Computed values

orthorhombic Sr4Zn3Si in #25, neutral V_Zn defect (site 2 of 3), 32 atoms per supercell by r2SCAN+rVV10 => electronic DOS in a window of about ±0.4 eV centered on the Fermi energy 0.739 states/eV per atom
tetragonal VO2 in #141 by hybrid DFT (HSE06) (remark: doubtful) => computed E_g 1.75 eV [observed: VO2 (phase not stated): optical gap 0.6 eV (threshold of d-d transitions, semiconducting phase, optical absorption)]
monoclinic HgIn2PbCl4 in #12, Cd_In defect, 1 of 6 replaced by hybrid DFT (HSE06) (remark: doubtful: it relaxed to a cell whose proportions differ from the given one's by over 8%) => computed widest DOS gap near the Fermi level E_F 1.292 eV, computed highest occupied to lowest unoccupied eigenvalue gap 0.000 eV
monoclinic TiCl2 in #12, nanosheet, 1 ML by GLLB-SC => computed E_g 0.72 eV
Sr2Zn2Sb2O in P63/mmc, neutral Sr vacancy (3-fold site), 42-atom cell by DFT (PBEsol) (remark: doubtful: the moment doesn't fit the electron count, so bands are partly filled on this k-mesh) => computed widest DOS gap near the Fermi level E_F 0.494 eV, computed highest occupied to lowest unoccupied eigenvalue gap 0.000 eV
tetragonal Sc2HfRh9 in #123, Zr_Sc defect, 1 of 8 replaced by r2SCAN+SOC (remark: doubtful: it includes the strain energy of another functional's geometry) => substitution energy -0.33 eV
stibnite Sb2S3 in #62, Ta_Sb defect (5-fold site), 1 of 16 replaced by mBEEF (remark: doubtful: it includes the strain energy of another functional's geometry) => substitution energy -0.25 eV
monoclinic In6Al3GaP10 in #6 by DFT (PBEsol) => heat of formation -0.30 eV per atom
trigonal NaInTiF6 in #149, O_F defect, 1 of 18 replaced by hybrid DFT (HSE06) => computed widest DOS gap near the Fermi level E_F 1.858 eV, computed highest occupied to lowest unoccupied eigenvalue gap 1.858 eV, total spin magnetic moment of the cell 1 Bohr magnetons, max. atomic spin moment m_s 0.170 Bohr magnetons
trigonal In2Bi2Te5 in #164, Sn_In defect, 1 of 8 replaced by rVV10 => substitution energy -0.13 eV
orthorhombic Ca2SnO4 in #55 by PBEsol+D3(BJ) (remark: doubtful: it includes the strain energy of another functional's geometry) => heat of formation -2.69 eV per atom
cubic Ba2MoWO6 in #225 by WC (remark: doubtful: it includes the strain energy of another functional's geometry) => heat of formation -2.49 eV per atom
orthorhombic Co3IrAl2Ga2 in #47 by DFT (r2SCAN) => electronic DOS in a window of about ±0.4 eV centered on the Fermi energy 0.368 states/eV per atom, spin polarization ratio near the Fermi energy 34.03 %, Voigt–Reuss–Hill shear modulus 68.76 GPa, Young's modulus E in the Hill approximation 184.3 GPa, max. atomic spin moment m_s 0.587 Bohr magnetons, alloy formation enthalpy from the Pmmm parent compounds Co3IrAl4 and Co3IrGa4 4.038 meV atom⁻¹
Au4Ag7Sb in C2/m, neutral Ag vacancy (site 2 of 4), 36-atom cell, from the pure elements by MACE-MPA-0 (machine-learned potential) => defect formation energy 0.58 eV
monoclinic CSi7 in #12 by DFT (r2SCAN) => electronic DOS in a window of about ±0.4 eV centered on the Fermi energy 0.390 states/eV per atom
rhombohedral Ta6Nb in #148, neutral Nb_Ta defect, 35 atoms per supercell by DFT (r2SCAN) => mean outward NN displacement Δr around the defect -0.011 Å, displacement d_max of the most displaced host atom 0.019 Å
Ba2ZnO3 in C2/c, Mn substituting for Zn, 1 in 4 by mTASK => total spin magnetic moment of the cell 5 Bohr magnetons
(010) orthorhombic Pb2SnSSe2 surface in #44, 12.0 Å thin film by HSEsol => IP 4.74 eV
orthorhombic Mg5Zn2In in #69, neutral Mg_i defect, 32-site supercell, all Δμ = 0 relative to the elemental phases by DFT (PBEsol) (remark: doubtful: the cell, or its vacuum, may be too small for this result) => defect formation energy 0.72 eV
G-phase MnAl12 by mTASK => electronic DOS in a window of about ±0.4 eV centered on the Fermi energy 0.236 states/eV per atom
D022 Pd3In, Sb_Pd defect (site 2 of 2), 4.17% Sb substitution by DFT (r2SCAN) (remark: doubtful: the average over energy may be far from the value at the Fermi level itself, and can even change the other way) => electronic DOS in a window of about ±0.4 eV centered on the Fermi energy 0.416 states/eV per atom
SrNi4O8 in R-3m, Mg substituting for Ni (site 1 of 2), 6.25% Mg by PBEsol+DMFT => highest long-lived on-site d-electron moment in the paramagnetic (PM) phase 1.647 Bohr magnetons, highest instantaneous on-site magnetic moment of the d electrons 1.750 Bohr magnetons
monoclinic CuI2Br in #11 by DFT (PBEsol) => computed lowest direct bandgap 0.799 eV
trigonal PdNi5 in #164, Pt_Ni defect (site 3 of 3), 20% Pt substitution by OFR2 => electronic DOS in a window of about ±0.4 eV centered on the Fermi energy 1.336 states/eV per atom, spin polarization ratio near the Fermi energy -59.24 %, total spin magnetic moment of the cell 3.272 Bohr magnetons, max. atomic spin moment m_s 0.779 Bohr magnetons
hexagonal Hf4GaSnN2 in #187 by DFT (PBEsol) => B_0 166 GPa
tetragonal InAl4P2As3 in #119, Cd_In defect, 1 of 5 replaced by DFT (PBEsol) => substitution energy 0.89 eV
orthorhombic MgZn6O7 in #44, neutral V_O defect (site 1 of 4), 28 atoms per supercell by DD-r2SCANH => computed widest DOS gap near the Fermi level E_F 2.854 eV, computed highest occupied to lowest unoccupied eigenvalue gap 2.854 eV
MnRuFeAl in R3m by hybrid DFT (HSE06) => electronic DOS in a window of about ±0.4 eV centered on the Fermi energy 0.412 states/eV per atom, spin polarization ratio near the Fermi energy -19.71 %, max. atomic spin moment m_s 3.881 Bohr magnetons
tetragonal LaRh2B2N in #139, neutral V_Rh defect, 30 atoms per supercell by DFT (r2SCAN) => mean outward NN displacement Δr around the defect 0.086 Å, displacement d_max of the most displaced host atom 0.100 Å
(110) monoclinic Sc3Zn4Al2 surface in #12, 7.7 Å thin film by hybrid DFT (HSE06) => computed E_g 0.00 eV
ZrPd14Au in P4/mmm, neutral Pd vacancy (site 1 of 5), 32-atom cell by hybrid DFT (HSE06) => electronic DOS in a window of about ±0.4 eV centered on the Fermi energy 0.775 states/eV per atom
(010) orthorhombic Fe3Al2 surface in #43, 12.3 Å thin film by DFT (r2SCAN) (remark: doubtful: the cells may differ in a second way, such as a distortion that only some of them made, so their differences needn't come from the stated change) => total magnetic moment per atom 1.36 μ_B/atom